Computed values

| formula | symmetry | theory | remark | result |
|---|---|---|---|---|
| Cd2SiS4 | I-42m | r2SCAN | - | heat of formation -0.80 eV atom⁻¹ |
| CuF | P3_121, No. 152 | r2SCAN+D4 | - | heat of formation -1.12 eV atom⁻¹ |
| Na3Ni10O20 | P-1, No. 2 | r2SCAN+rVV10 | the magnetic order is undecided | magnetic moment 0.00 μB/atom |
| Cs4InCrCl8 | I4/mmm, No. 139 | r2SCAN+U | - | ρ_calc 2.16 g/cm^3; formation energy with respect to competing phases 90 meV per atom |